DFT-PBEsol gives alpha-Li₃N a hole effective mass mh* harmonically averaged over directions of 1.348 m0.